Computed values

Q: What does LAK give for the (001) surface of K2TlBr3 (Immm) (7.0 Å film)?
A: The E_vac − E_VBM is 5.17 eV.